Computed values

We ran r2SCAN+U on MgMn2F6 [No. 136] (at 300 kelvin) and found that its median mean free path of heat-carrying phonons is 19 nm, its v_median of heat-carrying phonons is 3.0 km s⁻¹ and its thermal-conductivity-weighted median phonon lifetime is 5.7 ps.
When the Ga 2p3/2 photoelectron line of ordered Ga0.25Al0.75P [No. 215] is calculated with HSE06 hybrid DFT, the BE relative to the VBM is 1113.21 eV.
When Y2C electride is calculated with r2SCAN+rVV10, the shortest Y–C bond length is 2.48 Å.
When KLuO2 [No. 166] (at 600 kelvin) is calculated with r2SCAN meta-GGA, the lattice thermal conductivity is 4.5 W/m·K, the monoisotopic lattice thermal conductivity is 4.6 W/m·K, the lattice thermal conductivity κ_L for 100 nm grains is 3.7 W/m·K, the lattice contribution to the thermal diffusivity is 1.7 mm²/s, the volumetric specific heat at constant volume is 2.61 MJ/(m³ K) and the mode-heat-capacity-weighted average anharmonic linewidth as a percentage of frequency is 4.5.
We ran r2SCAN with spin–orbit coupling on p-type carriers in Tl2CS3 [No. 15] and found that its thermopower at 900 K for a doping level of 1e+18 cm⁻³ is 808 uV/K, its thermopower at 900 K for a doping level of 1e+19 cm⁻³ is 612 uV/K, its thermopower at 900 K for a doping level of 1e+20 cm⁻³ is 414 uV/K and its thermopower at 900 K for a doping level of 1e+21 cm⁻³ is 218 uV/K.
When Cu2CdSiTe2S2 [No. 42] is calculated with r2SCAN meta-GGA, the second-order elastic constant C44 is 32.1 GPa, the second-order elastic constant C55 is 33.2 GPa and the second-order elastic constant C66 is 15.6 GPa.
We ran r2SCAN with spin–orbit coupling on p-type carriers in K2Ba3Cu2Sb2S10 [No. 12] (remark: The undoped crystal's own electrons and holes change the coefficient by 10 μV/K or more up to 10¹⁸ per cm³ at 900 K, and the second set's often at heavier doping and lower temperature too. Those values hang on the gap, and on giving electrons and holes the same relaxation time. r2SCAN usually makes a gap too narrow. HSE06 gives these bands a gap of 2.23 eV) and found that its maximum power factor divided by relaxation time at 300 K is 8.0 ×10¹⁰ W/(m K² s), its maximum power factor divided by relaxation time at 600 K is 10 ×10¹⁰ W/(m K² s) and its maximum power factor divided by relaxation time at 900 K is 11 ×10¹⁰ W/(m K² s).
We ran r2SCAN meta-GGA on SrCaF4 [R-3m] and found that its total (electronic + ionic) dielectric constant is 7.3.
When electrons in In(TeO3)Cl [P21/c] is calculated with r2SCAN with spin–orbit coupling, the max. power factor/τ (Seebeck magnitude ≥ 100 μV/K, T = 300 K) is 13 ×10¹⁰ W/(m K² s).
We ran r2SCAN+U on CaLaCrSnO6 [No. 7] and found that its volume is 12.2 A^3/atom.
When RhAsS [No. 198] (at 300 kelvin) is calculated with r2SCAN meta-GGA, the 50% thermal conductivity accumulation frequency at 100 nm grain size is 107 cm^-1 and the 90% thermal conductivity accumulation frequency at 100 nm grain size is 177 cm^-1.
We ran r2SCAN with spin–orbit coupling on mobile electrons in ScGa(BO3)2 [No. 148] and found that its maximum power factor divided by relaxation time at 300 K is 21 ×10¹⁰ W/(m K² s), its maximum power factor divided by relaxation time at 600 K is 30 ×10¹⁰ W/(m K² s) and its maximum power factor divided by relaxation time at 900 K is 30 ×10¹⁰ W/(m K² s).
We ran r2SCAN with spin–orbit coupling on mobile electrons in Bi2MgO4 [No. 12] and found that its max. power factor/τ (Seebeck magnitude ≥ 100 μV/K, T = 600 K) is 11 ×10¹⁰ W/(m K² s) and its max. power factor/τ (Seebeck magnitude ≥ 100 μV/K, T = 900 K) is 22 ×10¹⁰ W/(m K² s).
When electrons in HgZn2Se3 [Cc] is calculated with HSE06 with spin–orbit coupling, the thermopower at 300 K for a doping level of 1e+18 cm⁻³ is -209 uV/K and the thermopower at 300 K for a doping level of 1e+19 cm⁻³ is -69 uV/K.
When BaAg2S2 [No. 139] is calculated with r2SCAN meta-GGA (remark: without LO-TO splitting), the highest phonon wavenumber at q = 0 (without LO–TO splitting) is 266 cm^-1.
We ran r2SCAN meta-GGA on LiMgN [No. 62] and found that its per-axis rms displacement of Li atoms from equilibrium at 298 K is 0.107 Å, its per-axis rms displacement of Mg atoms from equilibrium at 298 K is 0.072 Å and its per-axis rms displacement of N atoms from equilibrium at 298 K is 0.072 Å.